Calculated properties

- AlBInP₃ (P3m1), sulfur on the phosphorus site (next to 1 B), 1 out of 27: r²SCAN energy of substitution 0.20 eV